Ti4MoAl (P4/mmm, no. 123) / rev-vdW-DF2 / density of states within about 0.2 eV of the Fermi level: 1.283 states/eV per atom
CsK2LaI6 (R3, no. 146) / DFT (PBEsol) / volume: 51 Å³/atom